First-principles data

Calculations on amorphous Si79H21 at 2.191 g/cm³ with r2SCAN+rVV10 (remark: a learned potential made the glass) yield a harmonic heat capacity (500 K) of 0.936 J/(g K) and a harmonic heat capacity (600 K) of 0.971 J/(g K). Calculations on non-crystalline Ge$_{0.55}$Ta$_{0.45}$O$_{2.225}$ with r2SCAN+rVV10 (remark: a learned potential made the glass) yield a harmonic heat capacity (100 K) of 0.158 J/(g K), a harmonic heat capacity (150 K) of 0.232 J/(g K), a harmonic heat capacity (200 K) of 0.289 J/(g K), a harmonic heat capacity (250 K) of 0.333 J/(g K), a harmonic heat capacity (300 K) of 0.367 J/(g K) and a harmonic heat capacity (400 K) of 0.414 J/(g K). With r2SCAN+rVV10, we obtain for amorphous Zr54Ta27Ti19 oxide (remark: a learned potential made the glass) an electronic dielectric constant of 4.72 and a static dielectric constant of 22.1. With r2SCAN+rVV10, we obtain for non-crystalline Si$_{0.59}$Mg$_{0.27}$B$_{0.14}$O$_{x}$N$_{y}$ (N/(N+O) = 0.54) (remark: a learned potential made the glass) a mean bond length of 1.796 Å and a formation energy of -1.868 eV/atom. Calculations on non-crystalline Si–B–C–H (41 at.% Si, 23 at.% B, 25 at.% C and 11 at.% H, mass density 2.275 g cm⁻³) with r2SCAN+rVV10 (remark: a learned potential made the glass; this method failed its lab check; its conductivities tend to be low) yield a Allen-Feldman thermal conductivity at 300 K of 0.836 W/(m K) and a thermal diffusivity at 300 K of 0.427 mm²/s. With r2SCAN with HSE06's shift, we obtain for non-crystalline Ge$_{16}$Sb$_{48}$Se$_{20}$Te$_{16}$ (remark: a learned potential made the glass; this method failed a lab check: Tauc gap, between like materials) a calculated Tauc gap of 0.426 eV. With r2SCAN+rVV10, we obtain for non-crystalline Ga$_{0.29}$In$_{0.29}$Si$_{0.29}$Zn$_{0.13}$O$_{1.58}$ (remark: a learned potential made the glass; this method failed its lab check; its conductivities tend to be low) a Allen-Feldman thermal conductivity (600 K) of 0.780 W/(m K). Calculations on Cd on Al's site in amorphous HfAl2O5 (mean over sites) with DFT-r2SCAN (remark: the same calculation in HSE06 failed its lab check; a learned potential made the glass) yield a transition level above valence band (0/-1) of 0.37 eV.